Simulation summary

When hexagonal TaMoP₂Cl₂ (P6̄m2) is calculated with WC, the DOS within ~0.2 eV of EF is 0.658 states/eV per atom. We ran r²SCAN+rVV10 on monoclinic Ta₅Pt₃Si₈ (Pm) and found that its DOS within ~0.4 eV of EF is 0.357 states/eV per atom. When a sheet of AgP2BiSe6 is calculated with PW91, the theoretical band-gap energy is 1.44 eV. We ran DFT-r2SCAN on KInHf2Se6 (Amm2) (at 6 GPa) and found that its theoretical band-gap energy is 0.00 eV. When hexagonal PbSrPt₂O₆ (P6̄m2) is calculated with mBJ (remark: doubtful), the hole effective mass (harmonic mean over directions) is 2.484 m₀. We ran RPBE on Ti8C5 (R-3m) (-3.6% biaxial strain in the (0001) plane, other dimensions held) and found that its DOS within ~0.4 eV of EF is 0.494 states/eV per atom. We ran RPBE on trigonal Cd₂BiPTe₆ (P31m) and found that its DOS within ~0.2 eV of EF is 0.532 states/eV per atom. When TiNbCuAl5 (P4/mmm) (-1% biaxial strain in the (001) plane) is calculated with DFT-r2SCAN, the mean atomic volume is 15.2 Å3/atom.